formula & space group & system & functional & remark & valence band maximum below the vacuum level [eV] \\
\hline
trigonal Sn4TeS7 & P3m1 & two-dimensional structure, 2 layers & SCAN+rVV10 & doubtful & 6.5 \\